First-principles data

| Compound | Space group | Method | Average volume per atom [Å³ per atom] |
|---|---|---|---|
| tetragonal calcium ruthenium platinum silicide (CaRuPtSi2) | I-4m2, tetragonal | r2SCAN meta-GGA | 16.9 |
| tetragonal Mo-Pt compound MoPt4 | I4/m, tetragonal | r2SCAN meta-GGA | 15.2 |
| monoclinic thallium barium thorium iodide (Tl2BaThI8) | P2/m, monoclinic | r2SCAN+rVV10 | 49.0 |
| monoclinic lithium manganese scandium selenide (Li2MnScSe4) | P2/m, monoclinic | r2SCAN meta-GGA | 19.8 |
| trigonal sodium vanadium oxide (Na3V5O14) | P31m, trigonal | r2SCAN meta-GGA | 14.0 |
| GdAgTl | P-6m2 | r2SCAN meta-GGA | 24.1 |
| tetragonal Fe-Co-Rh compound FeCoRh6 | P4/mmm, tetragonal | r2SCAN meta-GGA | 13.4 |
| hexagonal Sr-La-Zn compound Sr2LaZn6 | P6/mmm, hexagonal | r2SCAN meta-GGA | 24.2 |